{"compound": "NaAg₂", "space_group": "Fd3̄m, no. 227", "system": "at 2.5 GPa", "method": "WC", "density of states within about 0.2 eV of the Fermi level [states/eV per atom]": 0.267}
{"compound": "CSi₃", "space_group": "P3m1, no. 156", "system": "+1% uniaxial strain along [0001]", "method": "PBE", "density of states within about 0.2 eV of the Fermi level [states/eV per atom]": 0.227, "mean Fermi velocity [10⁵ m/s]": 5.114, "energy relative to the unstrained cell [meV/atom]": 1.348, "uniaxial stress, positive in tension [GPa]": 2.681}
{"compound": "MoReTe₄", "space_group": "P6̄m2, no. 187", "method": "r²SCAN", "density of states within about 0.2 eV of the Fermi level [states/eV per atom]": 0.327, "spin polarisation near the Fermi level [%]": 79.42, "largest spin moment on one atom [μB]": 1.010}
{"compound": "Ni3Cu3Sn2", "space_group": "Pmm2", "method": "LDA", "density of states within about 0.2 eV of the Fermi level [states/eV per atom]": 0.485}
{"compound": "Li₂CuAs", "space_group": "Fm3̄m, no. 225", "system": "on the lattice of Li2NaAs", "method": "PBEsol", "density of states within about 0.2 eV of the Fermi level [states/eV per atom]": 0.342, "mean Fermi velocity [10⁵ m/s]": 5.326}
{"compound": "body-centered tetragonal tin", "space_group": "I4/mmm, no. 139", "method": "SCAN", "density of states within about 0.2 eV of the Fermi level [states/eV per atom]": 0.509, "mean Fermi velocity [10⁵ m/s]": 15.75}
{"compound": "Pd₂Ni₂SiGe₃", "space_group": "Pm, no. 6", "system": "-3% biaxial strain in the (001) plane, other dimensions held", "method": "PBE", "density of states within about 0.2 eV of the Fermi level [states/eV per atom]": 0.324, "energy relative to the unstrained cell [meV/atom]": 29.27, "mean in-plane stress, positive in tension [GPa]": -10.89}
{"compound": "hcp Re", "space_group": "P63/mmc", "system": "+2% biaxial strain in the (11-20) plane", "method": "PBE", "density of states within about 0.2 eV of the Fermi level [states/eV per atom]": 0.825, "energy relative to the unstrained cell [meV/atom]": 24.30, "mean in-plane stress, positive in tension [GPa]": 12.75}
{"compound": "RbBiO3", "space_group": "Pm-3m", "method": "PBE", "remark": "doubtful", "density of states within about 0.2 eV of the Fermi level [states/eV per atom]": 0.415}
{"compound": "Ag₅F₃Cl₂", "space_group": "R3̄m, no. 166", "system": "at 3 GPa", "method": "PBEsol", "density of states within about 0.2 eV of the Fermi level [states/eV per atom]": 0.186}
{"compound": "Hf2Nb3", "space_group": "Fmmm", "system": "+0.75% biaxial strain in the (100) plane", "method": "LDA", "density of states within about 0.2 eV of the Fermi level [states/eV per atom]": 1.592}
{"compound": "NiCo2SiGe", "space_group": "P-6m2", "system": "+1.5% biaxial strain in the (0001) plane", "method": "PBE", "density of states within about 0.2 eV of the Fermi level [states/eV per atom]": 0.977, "energy relative to the unstrained cell [meV/atom]": 6.906, "mean in-plane stress, positive in tension [GPa]": 5.667}